In3TeSeS (No. 8), two-dimensional crystal, layer count 1 | PBE+D3(BJ) (remark: doubtful) | direction-averaged hole mass m_h (harmonic mean): 0.276 m_e
poitevinite (H2CuSO5) | LDA+U | direction-averaged hole mass m_h (harmonic mean): 2.140 m_e | highest spin magnetic moment among all atomic sites: 0.706 μB